First-principles data

Hf5ZrN6 (space group #157), neutral Hf-site vacancy (site 2 of 2), 36 atoms per supercell, pure elements as reference / PBE / energy of formation: 3.47 eV
InGaN2 (space group #115), neutral In-on-Ga antisite, 32 atoms per supercell, pure elements as reference / MACE-MPA-0 (machine-learned potential) / energy of formation: 1.11 eV
Li2TaNbO6 (space group #146), neutral Ta-site vacancy, 40 atoms per supercell, pure elements as reference / PBEsol / energy of formation: 16.98 eV
TaNb3N4 (space group #8), neutral Nb-site vacancy (site 2 of 3), 24 atoms per supercell, pure elements as reference / LDA (remark: doubtful: it includes the strain energy of another functional's geometry) / energy of formation: 4.09 eV
InGaAlSb3 (space group #1), neutral Ga-on-In antisite (site 1 of 2), 24 atoms per supercell, pure elements as reference / r2SCAN (remark: doubtful) / energy of formation: 0.07 eV
Cd2SSe (space group P3m1), neutral S vacancy, 36-atom cell, from the pure elements / PBEsol / energy of formation: 2.64 eV
Hf2CN (space group P4/mmm), neutral N vacancy, 32-atom cell, from the pure elements / PBEsol (remark: doubtful: it includes the strain energy of another functional's geometry) / energy of formation: 4.40 eV
PtNiSi2 (space group Pmc21), neutral Si vacancy (next to 4 Ni, 2 Pt and 2 Si), 32-atom cell, from the pure elements / PBEsol / energy of formation: 1.66 eV
LiNbO3-type LiTaO3, neutral O-site vacancy, 40 atoms per supercell, pure elements as reference / AM05 (remark: doubtful: it includes the strain energy of another functional's geometry) / energy of formation: 6.43 eV
ScAlO3 (space group #161), neutral Al-on-Sc antisite, 40 atoms per supercell, pure elements as reference / PBE (remark: doubtful: it includes the strain energy of another functional's geometry) / energy of formation: 1.61 eV
Al3PAs2 (space group #9), neutral P-site vacancy, 36 atoms per supercell, pure elements as reference / PBE (remark: doubtful: it includes the strain energy of another functional's geometry) / energy of formation: 3.98 eV
Mo2Ag2Cu (space group #107), neutral Ag-on-Cu antisite, 25 atoms per supercell, pure elements as reference / MACE-MPA-0 (machine-learned potential) / energy of formation: 0.52 eV
Pt2Sn3 (space group P63/mmc), neutral Sn-on-Pt antisite, 30-atom cell, Pt-rich / MACE-MPA-0 (machine-learned potential) / energy of formation: 2.62 eV
WMoN2 (space group #194), neutral N-site vacancy, 32 atoms per supercell, pure elements as reference / PET-OMat-S (machine-learned potential) / energy of formation: 1.00 eV
CuPt-ordered InGaAs2 (space group #160), neutral Ga-on-In antisite, 28 atoms per supercell, pure elements as reference / MACE-MPA-0 (machine-learned potential) / energy of formation: -0.26 eV
CsCl (space group #65), neutral Cs-site vacancy, biaxially strained by -3% in the (110) plane, supercell of 32 atoms, chlorine-rich / PBE (remark: doubtful: it includes the strain energy of another functional's geometry) / energy of formation: 0.52 eV
Si3C2Ge (space group #25), neutral Si-site vacancy (site 3 of 4), 24 atoms per supercell, pure elements as reference / MACE-MPA-0 (machine-learned potential) / energy of formation: 0.74 eV
SnGeSi10 (space group Cm), neutral Si vacancy (site 1 of 10), 36-atom cell, from the pure elements / PBEsol / energy of formation: 2.23 eV
Pb2TiSnO6 (space group #107), neutral Pb-site vacancy, 30 atoms per supercell, pure elements as reference / PBEsol / energy of formation: 4.72 eV
Si2CGe (space group #156), neutral Si-site vacancy (site 3 of 6), 36 atoms per supercell, pure elements as reference / PET-OMAD-S (machine-learned potential) / energy of formation: -0.80 eV
bcc Mo, neutral lattice vacancy, 32 atoms per supercell, pure elements as reference / r2SCAN+SOC (remark: doubtful: it includes the strain energy of another functional's geometry) / energy of formation: 3.13 eV; vs expt.: Mo (Im-3m): vacancy formation energy = 3.2 eV (monovacancy formation enthalpy, quenching)
inverse perovskite LiSrH3 (space group Pm-3m), neutral Li vacancy, 40-atom cell, from the pure elements / PET-OMat-S (machine-learned potential) / energy of formation: 2.75 eV
Cd2SeSO8 (space group Pm), neutral Cd vacancy (site 2 of 2), 24-atom cell, from the pure elements / revPBE+D3(BJ) (remark: doubtful: it includes the strain energy of another functional's geometry) / energy of formation: 5.83 eV
ZrPtGe2 (space group #31), neutral Pt-site vacancy, 32 atoms per supercell, pure elements as reference / PBE (remark: doubtful: it includes the strain energy of another functional's geometry) / energy of formation: 1.25 eV
Ga7As3Sb4 (space group #1), neutral Ga-site vacancy (site 4 of 7), 28 atoms per supercell, pure elements as reference / r2SCAN (remark: doubtful) / energy of formation: 2.60 eV
InAlPSb (space group #160), neutral P-site vacancy, 28 atoms per supercell, pure elements as reference / MACE-MPA-0+D3(BJ) (machine-learned potential) / energy of formation: 1.97 eV
ScGaAl2N4 (space group #6), neutral N-site vacancy (next to 1 Al, 1 Ga and 2 Sc), 32 atoms per supercell, pure elements as reference / PET-OMat-S (machine-learned potential) / energy of formation: 2.91 eV
cubic perovskite SrCrO3 (space group Pm-3m), neutral Cr vacancy, 40-atom cell, from the pure elements / PBE / energy of formation: 5.02 eV
Mg2Cd2Se3Te (space group #25), neutral Cd-on-Te antisite, 32 atoms per supercell, pure elements as reference / revPBE+D3(BJ) (remark: doubtful: it includes the strain energy of another functional's geometry) / energy of formation: 2.93 eV
MgTi2O4 (space group #141), neutral Mg-site vacancy, 28 atoms per supercell, pure elements as reference / PBEsol / energy of formation: 1.54 eV
TiSeS (space group #164), neutral S-site vacancy, 24 atoms per supercell, pure elements as reference / PET-OMat-S (machine-learned potential) (remark: doubtful: it includes the strain energy of another functional's geometry) / energy of formation: 2.21 eV
baddeleyite (ZrO2), neutral H interstitial defect, in the zirconium-rich limit, using a cell of 24 atoms / r2SCAN (remark: doubtful: it includes the strain energy of another functional's geometry) / energy of formation: 2.22 eV